Simulation summary

| Formula | Symmetry | Functional | Result |
|---|---|---|---|
| KYbSiS4 | P21 | r²SCAN | elastic constant (C11) 76.0 GPa; elastic constant (C12) 14.3 GPa; elastic constant (C13) 11.4 GPa; elastic constant (C22) 64.8 GPa; elastic constant (C23) 9.9 GPa; elastic constant (C33) 39.5 GPa |
| Na3Cr3GeSe8 | R-3m | r²SCAN | formation energy -0.93 eV/atom |
| EuMnBi2 | I4/mmm | r2SCAN+rVV10 | colour CIELAB (L*) 69; colour CIELAB (a*) 1; colour CIELAB (b*) -1; colour CIELAB (C*) 2 |
| pseudobrookite Ga2TiO5 | - | r²SCAN | electron density of states mass 1.7 m_e; effective density of conduction states at 300 K 5.6e+19 per cm³; distance to the next conduction band 0.22 eV; hole mass 1.5 m_e; hole density of states mass 4.0 m_e; effective density of valence states at 300 K 2e+20 per cm³ |